When Ru-site Al at the coincidence interface of RuAl(110) on O-terminated α-quartz SiO₂(0001) (SiO₂ strained 1.1% and -1% to fit a 10:6 surface-cell match at 0°, antisite density one per 1.26 nm²) is calculated with DFT-r2SCAN (remark: this method missed its lab check; an idealized interface, with no sites tried inside the SiO2; the partner has distorted; the host has moments that may be an artifact; the interface was relaxed in a higher electronic state; the conductor would break within itself first; the fracture surfaces are metastable; the bare oxygen-rich face may have a lower form), the Rice–Wang change in the work of separation per antisite atom on the RuAl fracture surface (negative if embrittling) is 0.12 eV and the change in the work of separation per unit area for an antisite atom on the RuAl fracture surface is 0.02 J m⁻².